First-principles data

- AlN (aluminum nitride), (H<sub>i</sub> + Ge<sub>Al</sub>) complex, charge +1, spin 1/2, about Cs symmetry, nucleus: Al with 4 N at 1.87 to 1.92 Å, 4.04 Å from the atom with the most spin, mean of 2 alike: r2SCAN on HSE06 geometries (remark: this charge is never the stable one; the isotropic part lacks core polarization) isotropic hyperfine parameter a for ²⁷Al 18.0 MHz, b(²⁷Al) = (A<sub>∥</sub> − A<sub>iso</sub>)/2 1.95 MHz
- alpha-alumina (space group R-3c), Mo<sub>Al</sub> center, charge -1, spin 1, about C3 symmetry, nucleus: Al with 6 O at 1.85 to 2.00 Å, 3.57 Å from the atom with the most spin, mean of 3 alike: PBEsol on HSE06 geometries (remark: the isotropic part lacks core polarization) isotropic hyperfine parameter a for ²⁷Al 8.28 MHz, b(²⁷Al) = (A<sub>∥</sub> − A<sub>iso</sub>)/2 0.70 MHz